CuP2O6 (C2/c) was studied in r²SCAN (remark: without LO-TO splitting), where its highest-frequency Γ mode without LO–TO splitting equals 1325 cm-1. CuNiCr2O8 (C2/m) was studied in r2SCAN+U (remark: has imaginary modes; without LO-TO splitting), where its highest-frequency Γ mode without LO–TO splitting equals 976 cm-1. Within r²SCAN, AgSb5O13 (Cmcm) (remark: without LO-TO splitting) is found to have a highest-frequency Γ mode without LO–TO splitting of 926 cm-1. RbTbS2 (R-3m) was studied in r2SCAN+rVV10 (remark: without LO-TO splitting), where its highest-frequency Γ mode without LO–TO splitting equals 278 cm-1. Within r²SCAN, TlSCN (Pbcm) (remark: without LO-TO splitting) is found to have a highest-frequency Γ mode without LO–TO splitting of 2055 cm-1. V2Cu3Sb4 (P63/mmc) was studied in r²SCAN (remark: without LO-TO splitting), where its highest-frequency Γ mode without LO–TO splitting equals 307 cm-1. Within r2SCAN+U+rVV10, C16H6O10V2 (I4122) (remark: has imaginary modes; without LO-TO splitting) is found to have a highest-frequency Γ mode without LO–TO splitting of 3209 cm-1. Sr4Nb2O9 (P63/m) was studied in r²SCAN (remark: without LO-TO splitting), where its highest-frequency Γ mode without LO–TO splitting equals 803 cm-1. Within r2SCAN+rVV10, C4H9NaO7 (P-1) (remark: without LO-TO splitting) is found to have a highest-frequency Γ mode without LO–TO splitting of 3651 cm-1. gamma-K2CO3 was studied in r²SCAN (remark: without LO-TO splitting), where its highest-frequency Γ mode without LO–TO splitting equals 1493 cm-1. C7H5KO5S (P-1) was studied in r2SCAN+rVV10 (remark: without LO-TO splitting), where its highest-frequency Γ mode without LO–TO splitting equals 3211 cm-1. AgAlP2S6 (C2) was studied in r2SCAN+rVV10 (remark: without LO-TO splitting), where its highest-frequency Γ mode without LO–TO splitting equals 561 cm-1. Ga3AlO6 (R-3) was studied in r²SCAN (remark: without LO-TO splitting), where its highest-frequency Γ mode without LO–TO splitting equals 741 cm-1. Within r²SCAN, Ta2NiRuSn2 (I-42d) (remark: without LO-TO splitting) is found to have a highest-frequency Γ mode without LO–TO splitting of 256 cm-1. Within r²SCAN, Ca4IrO6 (R-3c) (remark: without LO-TO splitting) is found to have a highest-frequency Γ mode without LO–TO splitting of 645 cm-1. Within r2SCAN+U, V3Si2O8 (Pc) (remark: without LO-TO splitting) is found to have a highest-frequency Γ mode without LO–TO splitting of 933 cm-1.